With PW91, we obtain for tetragonal C1 O2 (P4<sub>2</sub>/mnm, #136) an enthalpy of formation of 0.07 eV atom⁻¹.
With MACE-MPA-0 (machine-learned potential), we obtain for cubic As1 Ba1 Ca1 O6 Y1 (F-43m, #216) an enthalpy of formation of -2.66 eV atom⁻¹.
With PET-OMat-S (machine-learned potential), we obtain for hexagonal Fe3 Te3 Tl1 (P6<sub>3</sub>/m, #176) an enthalpy of formation of -0.14 eV atom⁻¹.
With PBE, we obtain for rhombohedral Co15 Fe2 Y2 (R-3m, #166) an enthalpy of formation of -0.11 eV atom⁻¹.